Relaxed structures from a DFT study of Pt(MeCp)Me3 adsorbed on TiN(111), with a full layer of NH in the places of the next N

They can include metastable forms and reference structures, such as a clean host or a free molecule. Learned potentials proposed many of the starting structures, and made any amorphous part.

A slab (C9H28N48O12PtTi48), relaxed in r2SCAN+rVV10 with the first 48 atoms held:
146
Lattice="10.3475 0 0 -5.1737 8.9612 0 0 0 31" pbc="T T F"
O 1.725 0 5
O 6.898 0 5
O -0.862 1.494 5
O 4.311 1.494 5
O 1.725 2.987 5
O 6.898 2.987 5
O -0.862 4.481 5
O 4.311 4.481 5
O -3.449 5.974 5
O 1.725 5.974 5
O -0.862 7.468 5
O 4.311 7.468 5
Ti 3.449 0 5.95
Ti 8.623 0 5.95
Ti 0.862 1.494 5.95
Ti 6.036 1.494 5.95
Ti -1.725 2.987 5.95
Ti 3.449 2.987 5.95
Ti 0.862 4.481 5.95
Ti 6.036 4.481 5.95
Ti -1.725 5.974 5.95
Ti 3.449 5.974 5.95
Ti -4.311 7.468 5.95
Ti 0.862 7.468 5.95
N 0 0 7.17
N 5.174 0 7.17
N 2.587 1.494 7.17
N 7.761 1.494 7.17
N 0 2.987 7.17
N 5.174 2.987 7.17
N -2.587 4.481 7.17
N 2.587 4.481 7.17
N 0 5.974 7.17
N 5.174 5.974 7.17
N -2.587 7.468 7.17
N 2.587 7.468 7.17
Ti 1.725 0 8.389
Ti 6.898 0 8.389
Ti -0.862 1.494 8.389
Ti 4.311 1.494 8.389
Ti 1.725 2.987 8.389
Ti 6.898 2.987 8.389
Ti -0.862 4.481 8.389
Ti 4.311 4.481 8.389
Ti -3.449 5.974 8.389
Ti 1.725 5.974 8.389
Ti -0.862 7.468 8.389
Ti 4.311 7.468 8.389
N 3.449 0 9.611
N 8.623 0.002 9.611
N 0.862 1.494 9.612
N 6.037 1.494 9.611
N -1.724 2.987 9.612
N 3.449 2.987 9.61
N 0.862 4.48 9.611
N 6.037 4.481 9.611
N -1.725 5.974 9.611
N 3.45 5.975 9.609
N -4.311 7.468 9.611
N 0.862 7.469 9.609
Ti 0.001 0.002 10.839
Ti 5.175 0.001 10.833
Ti 2.59 1.494 10.836
Ti 7.762 1.496 10.84
Ti -0.002 2.987 10.84
Ti 5.174 2.988 10.834
Ti -2.587 4.482 10.837
Ti 2.59 4.483 10.83
Ti 0 5.977 10.832
Ti 5.174 5.973 10.832
Ti -2.587 7.469 10.835
Ti 2.585 7.467 10.831
N 6.898 0 12.05
N 1.726 2.986 12.049
N 1.726 5.977 12.046
N 4.311 7.467 12.047
N 1.726 0.001 12.054
N -0.862 1.496 12.06
N 4.311 1.494 12.052
N 6.901 2.989 12.055
N -0.864 4.48 12.053
N 4.312 4.482 12.05
N -3.449 5.973 12.05
N -0.862 7.469 12.05
Ti 3.449 0.002 13.287
Ti 8.622 0.006 13.282
Ti 0.862 1.492 13.294
Ti 6.028 1.501 13.279
Ti -1.719 2.988 13.307
Ti 3.448 2.997 13.283
Ti 0.868 4.491 13.27
Ti 6.039 4.483 13.285
Ti -1.715 5.973 13.282
Ti 3.453 5.983 13.281
Ti -4.303 7.464 13.279
Ti 0.865 7.477 13.283
N 2.584 4.486 14.348
N 0.004 5.978 14.349
N 5.174 8.954 14.348
N 5.174 0.003 14.358
N 2.586 1.497 14.356
N 7.758 1.492 14.361
N 0.009 2.993 14.354
N 5.172 2.989 14.358
N -2.585 4.483 14.363
N 5.175 5.977 14.357
N -2.586 7.467 14.358
N 2.588 7.47 14.358
H 2.603 1.511 15.369
H 7.657 1.458 15.37
H 5.156 2.989 15.373
H 0.125 3.05 15.359
H 2.571 4.507 15.362
H 7.744 4.487 15.377
H 0.019 5.969 15.363
H 5.159 5.955 15.372
H -2.573 7.411 15.371
H 2.578 7.455 15.373
H 5.128 8.84 15.353
H -0.006 8.95 15.372
H -0.776 1.585 16.502
H 3.096 3.005 16.686
H 1.555 0.324 16.851
H -0.236 4.449 16.93
H 1.353 5.196 17.206
C -0.316 1.365 17.455
C 0.915 0.693 17.641
C 3.048 3.269 17.744
C 0.533 4.652 17.68
H 3.297 4.326 17.855
H 3.778 2.675 18.3
Pt 1.164 2.852 18.471
H 0.105 5.275 18.468
C -0.835 1.692 18.753
C 1.169 0.601 19.047
H 8.578 2.193 18.956
H 2.016 0.121 19.513
C 0.07 1.202 19.733
H 2.178 4.943 19.769
C 1.766 3.984 20.08
H 2.526 3.433 20.638
H 0.898 4.16 20.719
C -0.102 1.288 21.21
H -0.769 2.106 21.483
H 9.813 0.362 21.598
H 0.853 1.444 21.713
